{"compound": "the gas-phase dissociative ionization e⁻ + RhCp(CO)(PH3) → RhCp(PH3) + CO⁺ + 2 e⁻", "method": "ωB97M-V//ωB97X-D3(BJ)", "remark": "not checked against measurements; a ground state's spin is unsure", "thermochemical threshold energy at 0 K [eV]": 16.41}
{"compound": "gas-phase DI process e⁻ + Pt(CO)2(NH3) → 2e⁻ + Pt(CO)2⁺ + NH3", "method": "B2GP-PLYP-D3(BJ)//ωB97X-D3(BJ)", "remark": "not checked against measurements", "thermochemical threshold energy at 0 K [eV]": 9.67}
{"compound": "VH2 + O⁻ channel of DEA to gaseous V(O)H2", "method": "ωB97M-V//ωB97X-D3(BJ)", "remark": "not checked against measurements; unsure, as CCSD(T) disagrees", "thermochemical threshold energy at 0 K [eV]": 4.51}
{"compound": "the gas-phase ion-pair formation e⁻ + Ta(GeH3)Cl4 → Ta(GeH3)Cl3⁺ + Cl⁻ + e⁻", "method": "ωB97M-V//ωB97X-D3(BJ)", "remark": "not checked against measurements", "thermochemical threshold energy at 0 K [eV]": 7.37}